compound  symmetry  functional  shear modulus G [GPa]  Young's modulus E [GPa]
Nb5Mn3  Im-3m  r2SCAN meta-GGA  83  218
tetragonal ZnSi₃P₂  No. 119  LAK  66  159
triclinic P₂S₇  No. 2  r2SCAN+rVV10  9  22
Cu2O(SeO4)  C2/c  r2SCAN+U  36  97